At the r2SCAN+rVV10 level, Sn1 Te5 in P2/m, No. 10 shows a width of hyperbolic range of 0.00 eV and a mean interband ε2 from 800 to 2500 nm of 49.
According to DFT-r2SCAN, Ga1 Zr5 in Cmmm, No. 65 has a width of hyperbolic range of 0.00 eV and a mean interband ε2 from 800 to 2500 nm of 53.
At the DFT-r2SCAN level, Ni1 Pd1 Zn2 in P4/mmm, No. 123 shows a width of hyperbolic range of 0.00 eV and a mean interband ε2 from 800 to 2500 nm of 17.
According to DFT-r2SCAN, Ge1 Ni5 Sb1 in P4/mmm, No. 123 has a width of hyperbolic range of 0.00 eV and a mean interband ε2 from 800 to 2500 nm of 46.
At the DFT-r2SCAN level, Ca1 Fe4 Si4 Zr1 in P4/mmm, No. 123 shows a width of hyperbolic range of 0.00 eV and a mean interband ε2 from 800 to 2500 nm of 35.
According to DFT-r2SCAN, Mo5 Ni1 Ti6 in Cmmm, No. 65 has a width of hyperbolic range of 0.00 eV and a mean interband ε2 from 800 to 2500 nm of 62.
According to DFT-r2SCAN, C1 N2 Ti3 in Immm, No. 71 has a width of hyperbolic range of 0.00 eV and a mean interband ε2 from 800 to 2500 nm of 11.
At the DFT-r2SCAN level, Al4 Cu15 Sn1 in P4/mmm, No. 123 shows a width of hyperbolic range of 0.00 eV and a mean interband ε2 from 800 to 2500 nm of 15.
According to DFT-r2SCAN, Cr2NiRh5 in I4/mmm has a width of hyperbolic range of 0.00 eV and a mean interband ε2 from 800 to 2500 nm of 52.
According to DFT-r2SCAN, Cu1 Ir1 Mg1 in Imma, No. 74 has a width of hyperbolic range of 0.00 eV and a mean interband ε2 from 800 to 2500 nm of 35.
According to r2SCAN+rVV10, Ca1 Rh1 Y1 in I4mm, No. 107 has a width of hyperbolic range of 0.00 eV and a mean interband ε2 from 800 to 2500 nm of 32.
According to DFT-r2SCAN, La3 Ni7 Ru2 in R-3m, No. 166 has a width of hyperbolic range of 0.00 eV and a mean interband ε2 from 800 to 2500 nm of 60.